Calculated properties

At the ωB97M-V//r²SCAN+rVV10 level, WF6 adsorbed on amorphous SiO2 with 4.1 OH per nm² (1.45 nm² cell) (remark: not checked against measurements; one patch of a glass that a learned potential made; the slab has a lower form) shows an energy change on adsorption of the intact molecule (negative if bound) of -0.55 eV.